Computed values

Compound & Space group & Case & Functional & Remark & Result \\
\hline
CdSbO2F & P2_1/m, no. 11 & +2% uniaxial deformation along [010], cell otherwise fixed & SevenNet-l3i5+D3(BJ) (machine-learned potential) & - & energy relative to the unstrained cell 2.552 meV/atom; uniaxial stress, positive in tension 2.558 GPa \\
Cs2KVBr6 & Fm-3m & spins ferromagnetic & WC & doubtful: the average over energy may be far from the value at the Fermi level itself, and can even change the other way & density of states within about 0.4 eV of the Fermi level 0.412 states/eV per atom \\
BaCuPS4 & I-4, no. 82 & (001)-plane biaxial strain: +3% & HSE & - & calculated smallest direct gap 3.438 eV; energy relative to the unstrained cell 5.382 meV/atom; mean in-plane stress, positive in tension 1.181 GPa \\
Hf5VC6 & C2/m, no. 12 & - & r²SCAN & - & volume 11.9 Å³/atom \\